DFT results

[rev-vdW-DF2] SiH₂CH₃ on Si-terminated CoSi₂(111) with 5.4 Co atoms per nm² preadsorbed, 1.12 nm² of surface per periodic cell: minimum adsorbate–surface C–Co distance = 2.30 Å, minimum adsorbate–surface H–Co distance = 1.62 Å, minimum adsorbate–surface Si–Co distance = 2.29 Å, shortest adsorbate-surface Si-Si bond length = 2.77 Å, maximum C-H bond length within the adsorbate = 1.15 Å, d(C–Si) in the adsorbate = 1.91 Å